Computed values

magnesium manganese ruthenium carbide (MgMn₂RuC) (P4/mmm); r²SCAN; bare intraband plasma frequency ħω_p: 3.57 eV; minimum Drude plasma frequency over polarization directions: 3.40 eV; energy of the lowest plasmon mode: 15.32 eV; solar absorptivity of the opaque material: 48 %; visible light transmittance of a 10 nm film: 28 %; width of the hyperbolic region: 0.00 eV
V₄Ge₂CN (P3̄m1); r²SCAN; bare intraband plasma frequency ħω_p: 3.89 eV; minimum Drude plasma frequency over polarization directions: 2.77 eV; energy of the lowest plasmon mode: 18.47 eV; Q_LSP (−ε′/ε″) at 633 nm: 0.14; solar absorptivity of the opaque material: 42 %; visible light transmittance of a 10 nm film: 28 %